Calculated properties

Compound & Space group & Case & Method & Remark & Result & experiment \\
\hline
Ba4Sn & I4/m & - & HSE & - & calculated VBM–CBM gap 0.00 eV & - \\
NbTiCSi & R3m & - & revTPSS & doubtful: it includes the strain energy of another functional's geometry & E_f -0.66 eV/atom & - \\
PtNi2Ga & I-4m2 & at 5 GPa & r²SCAN & - & volume 12.2 A^3/atom & - \\
HfZrTi2Pd4Cu4Ga4 & I-42m & - & r²SCAN & - & volume 14.9 A^3/atom & - \\
CaMg5As4 & P-3m1 & +2% biaxial strain in the (0001) plane & HSE & - & a 4.390 Å; c 13.67 Å; density ρ 3.357 g/cm³; average nearest-neighbor distance ⟨dNN⟩ 2.733 Å; shortest Ca nearest-neighbour distance 3.097 Å; maximum distance from Ca to its first-shell neighbors 3.097 Å & - \\
Co2Pt2Ni3 & R-3m & - & GGA-PBEsol & - & E_f 0.04 eV/atom & - \\
MnNi2In3 & P4/mmm & - & TM & doubtful: it includes the strain energy of another functional's geometry & E_f -0.09 eV/atom & - \\
Cu2SiSe3 & P2_1/c & - & r²SCAN & - & harmonic average of the effective mass of holes over crystal directions 1.128 m_e & - \\
C6H9AlF3NO & P21/c & - & LDA & doubtful: it includes the strain energy of another functional's geometry & E_f -0.90 eV/atom & - \\
Hf3SnS5Se3 & P3m1 & - & PET-OMAD-S+D3(BJ) (machine-learned potential) & - & bulk modulus K 45 GPa & - \\
CoNi3Cu4 & R3m & - & MACE-MPA-0 (machine-learned potential) & - & lowest optical-branch frequency at the BZ center (negative for an imaginary mode) 47.20 cm⁻¹ & - \\
keatite (SiO2) & P43212 & +0.75% uniaxial strain along [001] & GGA-PBEsol & doubtful & harmonic average of the effective mass of holes over crystal directions 3.028 m_e & - \\
K4LiCuAsP & Cm & - & HSE & - & calculated VBM–CBM gap 1.68 eV & - \\
ZnSn2Se3 & I4/mmm & - & PET-OMat-S (machine-learned potential) & - & lowest optical-branch frequency at the BZ center (negative for an imaginary mode) -104.6 cm⁻¹ & - \\
LiHoO2 & R-3m & - & GGA-PBEsol & - & elastic stiffness coefficient c44 30.37 GPa; largest local magnetic moment (spin contribution) 3.846 Bohr magnetons; polycrystalline Poisson's ratio ν (Hill average) 0.300; longitudinal wave speed cL in a polycrystal 4.499 km/s; S-wave velocity of the polycrystalline material 2.406 km/s; elastic Debye temperature θD 351.1 K & - \\
ScInPbCl6 & P312 & - & r²SCAN & - & volume 31.8 A^3/atom & - \\
Zr3Pt2S7Se3 & P3m1 & - & PET-OMAD-S+D3(BJ) (machine-learned potential) & - & E_f -1.13 eV/atom & - \\
Pd3Co4Ru & Cm & - & HSE & - & density of electronic states g(E) within roughly 0.2 eV on either side of the Fermi level 0.324 states/eV per atom; near-EF spin polarization -34.26 %; largest local magnetic moment (spin contribution) 2.337 Bohr magnetons & - \\
C6H21BN3P & Cc & - & optPBE-vdW & - & E_f -0.16 eV/atom & - \\
BaAgCuSe2 & Cmme & - & TM & - & volume 23.5 A^3/atom & - \\
Al2B2N3As & P3m1 & on the lattice of Ga2B2N3As & rev-vdW-DF2 & - & density of electronic states g(E) within roughly 0.2 eV on either side of the Fermi level 0.210 states/eV per atom & - \\
ZnSiO3 & Pnma & - & GGA-PBEsol & - & bulk modulus K 262 GPa & ZnSiO3 (ilmenite): bulk modulus = 216 GPa (K' assumed 4, static compression XRD) \\
ordered W0.5Mo0.5 & Cmm2 & - & r²SCAN & - & a 3.162 Å; cell parameter along the b axis 4.480 Å; c 17.89 Å; density ρ 14.66 g/cm³; average nearest-neighbor distance ⟨dNN⟩ 2.737 Å & - \\
MnSnCl6 & P312 & - & GGA-PBEsol & not the ground state & density ρ 3.517 g/cm³; average nearest-neighbor distance ⟨dNN⟩ 2.474 Å; a 6.099 Å; c 5.663 Å; mean bond length between the Mn site and its 6 nearest neighbours 2.492 Å & - \\
Ni3GeS4 & Pc & - & PET-OMat-S (machine-learned potential) & - & S-wave velocity of the polycrystalline material 2.121 km/s; elastic Debye temperature θD 276.7 K & - \\
UBi2 & P4/nmm & - & PBEsol+SOC & not the ground state & density of electronic states g(E) within roughly 0.2 eV on either side of the Fermi level 1.970 states/eV per atom; largest local magnetic moment (spin contribution) 1.551 Bohr magnetons; maximum absolute m_orb over all atomic sites 2.912 Bohr magnetons & ordered moment = 2.1 μB (Cu2Sb type, for U, neutron diffraction) \\
Nb4V2Mo3 & P-3m1 & -2% biaxial strain in the (0001) plane & r²SCAN & - & volume 16.0 A^3/atom & - \\
Ba2UCuO6 & I4/mmm & - & CAM-B3LYP & - & volume 15.1 A^3/atom & - \\
ZrTiPd2Si2 & P-4m2 & - & DD-RSH-CAM & - & calculated VBM–CBM gap 0.80 eV & - \\
ordered ZnSe0.2Te0.8 & I-4m2 & - & HSE & - & volume 27.8 A^3/atom & - \\
TaCoRh6 & P4/mmm & - & mBEEF & - & magnetization M 0.42 μB per atom & - \\
W3Se3S2Te & Cm & +6.75% shear strain between [100] and [010] & HSE06+D3 & - & average nearest-neighbor distance ⟨dNN⟩ 2.448 Å; shortest Se nearest-neighbour distance 2.486 Å; maximum distance from Se to its first-shell neighbors 2.556 Å & - \\